Calculated properties

Crystal & Space group & System & Theory & Remark & Result \\
\hline
pristine Au(111) & - & ordered monolayer of the thiol C11H22S (R-SH → RS* + ½ H2, R = undec-10-enyl), 3.92 molecules/nm², 2 per cell & r²SCAN+rVV10 on rev-vdW-DF2 geometries & this kind of calculation missed its lab check; without the metal adatoms that real thiolates bind; such changes were mostly too negative; without the herringbone reconstruction & work function shift relative to the uncoated surface -1.12 eV \\
diffusion of the pair of substitutional Cu and a vacancy on Ni sites in bulk MnP-type NiSi & - & - & DFT (PBEsol) & not checked against measurements & E$_m$ 2.52 eV \\
germanium dangling bond with two Si back-bonds and one Ge back-bond near the SiO$_2$/Si$_{0.5}$Ge$_{0.5}$(001) interface, Si$_{0.5}$Ge$_{0.5}$ relaxed & - & 0.5 Å into the Si0.5Ge0.5 from interface 2, total charge +1, reaction: Ge-H + H in a bond of the channel → bare Ge + H2 & DFT (r2SCAN) & one path at one site in one model; the reactants have a lower arrangement; only H's modes are counted; the same calculation in HSE06 missed its lab check & ΔZPE of the forward barrier for H -0.103 eV; ZPE correction to the forward barrier (D) -0.073 eV; zero-point contribution to the barrier of the back reaction with hydrogen -0.089 eV; ΔZPE of the reverse barrier with deuterium -0.063 eV; ΔZPE of reaction for H -0.014 eV; zero-point energy contribution to ΔE of reaction, with deuterium -0.010 eV \\
non-crystalline Ga-Zn oxide of metal composition Ga:Zn = 1:1 & - & O atom (bonded to 2 Ga and 2 Zn; 3.56 Å from the defect) at an O vacancy holding two H (charge +2; as one H on metal and a hydroxyl; the missing O was bonded to 2 Ga and 1 Zn; nearest metals Ga at 1.7 Å, Ga at 1.9 Å, Zn at 2.3 Å, Zn at 2.7 Å and Ga at 3.4 Å) & DFT (r2SCAN) & not checked against measurements; a learned potential made the glass; without the cell's charged background, about 0.2 eV higher per unit of positive charge; with the core hole its sign may differ & initial-state O 1s core-level binding energy shift relative to the O average in the defect-free film 0.87 eV; initial-state chemical shift of the O 1s XPS binding energy from the same atom's defect-free value 0.16 eV \\
monoclinic zirconia & - & Au dopant on a Zr site, charge +2, spin 1/2, about C1 symmetry, nucleus: O with 4 Zr at 2.16 to 2.28 Å, 2.54 Å from the atom with the most spin & r²SCAN on HSE06 geometries & in a test radical the isotropic part was over 25% off the all-electron value & ¹⁷O A$_{iso}$ -7.90 MHz; anisotropic ¹⁷O hyperfine coupling constant b (A∥ = a + 2b) -6.19 MHz \\
non-crystalline In-Ga oxide of metal composition In:Ga = 1:5 & - & O atom (neighbours Ga at 1.83 Å (which has 3 O), Ga at 1.87 Å (4 O), In at 2.22 Å (5 O); 2.12 Å from the defect) at an O vacancy holding one H (charge +1; as H on metal; the missing O was bonded to 1 In and 2 Ga; nearest metals Ga at 1.6 Å, Ga at 2.0 Å, In at 2.5 Å, Ga at 3.3 Å and Ga at 3.6 Å) & r²SCAN ΔSCF & not checked against measurements; a learned potential made the glass; without the cell's charged background, about 0.2 eV higher per unit of positive charge & XPS chemical shift ΔE$_b$ of the O 1s level relative to its mean in the defect-free film 0.29 eV \\
Al(CH3)2 adsorbed on Al-terminated RuAl(100) precovered with 1.9 chd per nm² & - & 1.61 nm² cell, chd: 1,3-cyclohexadiene & RPBE//rev-vdW-DF2 & the same calculation in rev-vdW-DF2 missed its lab check on clean surfaces; the program warned about an electronic state; the clean surface's cell may differ in width & change in adsorption energy relative to the clean surface (positive = weaker binding) 0.16 eV \\
Al$_2$O$_3$ on the cation-terminated In$_{0.5}$Ga$_{0.5}$As(001) surface & - & O atom (bonded to 1 Ga at 1.83 Å, 1 Al at 1.86 Å and 1 In at 2.24 Å; 1.8 Å from the defect's centre; 0.4 Å into the amorphous Al2O3 from the interface) at a Ga dangling bond (backed by two As and one O) (charge +1; 0.8 Å into the In0.5Ga0.5As from the interface) in a stack & HSE06 ΔSCF & atoms' shifts narrowly missed their lab check; one small model of the interface; the alloy is an ordered stand-in & defect-induced shift in the O 1s binding energy of the same atom 0.61 eV \\
alpha-Al2O3 & R-3c & Zr on Al's site next to Zr on Al's site, charge +1, spin 1/2, about D3 symmetry, nucleus: Al with 6 O at 1.83 to 2.01 Å, 3.51 Å from the atom with the most spin, mean of 6 alike & DD-PBE0 on HSE06 geometries & the isotropic part lacks core polarization & ²⁷Al Fermi contact coupling A$_{iso}$ 2.09 MHz; b(²⁷Al) = (A$_∥$ − A$_{iso}$)/2 0.37 MHz \\
reaction Cu(C2H5)* → Cu* + C2H5* on Al/Cu-terminated θ-CuAl2(101) & - & - & RPBE//rev-vdW-DF2 & the top lies below the separated reactants or products & energy barrier for the surface reaction from the adsorbed initial state -0.03 eV \\
near-interfacial H_i defect in an a-ZrO$_2$/a-Al$_2$O$_3$ stack & - & 5.8 Å from interface 2 in a-ZrO$_2$, bonded to 1 O for q = +1 and to 2 Zr for q = -1 & hybrid DFT (HSE06) & one site in one model; a metastable level; the glass itself may hold the carrier; the H stays a proton, with its electrons on the stack's own atoms; its depth differs with its charge; this method missed its lab check; includes rebonding & optical (vertical) transition level ε$_{opt}$(0→+1) with respect to the valence band maximum of amorphous ZrO$_2$ 3.60 eV; E$_{relax}$ after vertical transition (0 → +1) 1.44 eV; 1D configuration coordinate offset ΔQ, charge states +1/0 10.3 amu^½ Å \\
ZnO (wurtzite), La content 12.5% of cation sites, compensating cation vacancies 6.25% of cation sites & - & no applied stress, one quasirandom Zn$_{39}$La$_6$O$_{48}$ supercell, lowest-energy route found for polarity inversion of 48 f.u., path unconstrained & r²SCAN+rVV10 & - & V/N$_{cation}$ at the transition state 24.72 Å^3; lattice parameter ratio c/a of the transition-state structure 1.547; calculated bandgap (at the transition state) 1.5 eV \\
dinickel silicide (Ni$_2$Si) & Pnma, #62 & osmium impurity atoms dissolved, Δμ$_i$ ≤ 0 and vacancy E$_f$ ≥ 0 as the only bounds on the rich limits, no limits from other compounds & optB86b-vdW on r²SCAN geometries & the same calculation in r2SCAN missed its lab check & equilibrium E$_a$ for Ni-vacancy-assisted diffusion from the ground-state site, Ni-rich 2.67 eV; equilibrium activation energy Q for diffusion via Ni vacancies in the Si-rich limit, measured from its lowest-energy site 1.86 eV \\
ruthenium monosilicide (RuSi) & Pm-3m, #221 & migration of the Re interstitial & RPBE on r²SCAN geometries & not checked against measurements & E$_m$ (3D) 1.14 eV; solution energy at the highest saddle point, relative to bulk Re 8.31 eV; energy cost of the true interstitial over the most stable form, where it replaces a host atom on its site 0.76 eV; diffusion barrier between interstitial sites, excluding paths that rest on a host atom's site 0.39 eV \\
surface reaction CH$_2$CCH_ads → CHCCH_ads + H_ads on HfN(100), Hf/N termination & - & - & rev-vdW-DF2 & not checked against measurements & reaction energy for separately adsorbed reactants and products 0.26 eV \\
non-crystalline In-Ga oxide of metal composition In:Ga = 1:1 & - & Ga atom (bonded to 4 O; to 5 O without the defect; 2.53 Å from the defect) at an O vacancy with one H 2.1 Å away (charge -1; as H on metal; the missing O was bonded to 1 In and 2 Ga; the metals nearest to the vacant site are Ga at 1.4 Å, In at 1.7 Å, Ga at 2.5 Å, Ga at 3.4 Å and Ga at 3.4 Å) & LAK on r²SCAN geometries & such values missed their lab check; a learned potential made the glass; the structure isn't a minimum in HSE06; metals trap two of the electrons, and in HSE06 such forms are almost never as stable as charge +1 & ⁷¹Ga NMR quadrupolar coupling parameter C_Q 29.0 MHz \\